First-principles data

| Compound | Space group | Theory | Volume [Å3/atom] |
|---|---|---|---|
| Bi2TeSCl2 | P3m1 | r²SCAN+rVV10 | 30.5 |